First-principles data

According to r²SCAN, NbVNi<sub>4</sub> [C2/m] has a ΔE<sub>f</sub> of -0.21 eV/atom. At the r2SCAN+rVV10 level, Cs<sub>2</sub>KMnAs<sub>2</sub> [Ibam] shows a ΔE<sub>f</sub> of -0.56 eV/atom. At the r2SCAN+rVV10 level, TaNb2Te6 [C2/m] shows a ΔE<sub>f</sub> of -0.48 eV/atom. At the r²SCAN level, Tb5Dy3N8 [R-3m] shows a ΔE<sub>f</sub> of -1.96 eV/atom. At the r²SCAN level, Zr<sub>5</sub>Rh<sub>3</sub> [P6<sub>3</sub>/mcm] shows a ΔE<sub>f</sub> of -0.64 eV/atom. At the r²SCAN level, Sr<sub>3</sub>YAl<sub>8</sub> [R3m] shows a ΔE<sub>f</sub> of -0.33 eV/atom. At the r²SCAN level, La<sub>2</sub>ScAu<sub>2</sub> [P4/mbm] shows a ΔE<sub>f</sub> of -0.68 eV/atom. According to r²SCAN, Ni<sub>5</sub>Zn [C2/m] has a ΔE<sub>f</sub> of -0.06 eV/atom. According to r²SCAN, CuGa<sub>3</sub>Cr<sub>8</sub>Se<sub>16</sub> [P-4m2] has a ΔE<sub>f</sub> of -0.78 eV/atom. At the r²SCAN level, SrCo6Ga12 [R-3m] shows a ΔE<sub>f</sub> of -0.17 eV/atom. According to r²SCAN, CaYIr<sub>4</sub>Ge<sub>4</sub> [P4/mmm] has a ΔE<sub>f</sub> of -0.78 eV/atom. According to r²SCAN, Cs<sub>2</sub>HgCdF<sub>6</sub> [Fm-3m] has a ΔE<sub>f</sub> of -2.46 eV/atom. At the r²SCAN level, Sr<sub>2</sub>Zn<sub>3</sub> [Immm] shows a ΔE<sub>f</sub> of -0.22 eV/atom. According to r²SCAN, NaSr<sub>2</sub>RuO<sub>6</sub> [P2<sub>1</sub>/c] has a ΔE<sub>f</sub> of -2.00 eV/atom. At the r2SCAN+rVV10 level, Sc2PuCl6 [C2/m] shows a ΔE<sub>f</sub> of -2.26 eV/atom. According to r²SCAN, Ba<sub>4</sub>Au<sub>3</sub>Bi [I4/mmm] has a ΔE<sub>f</sub> of -0.86 eV/atom.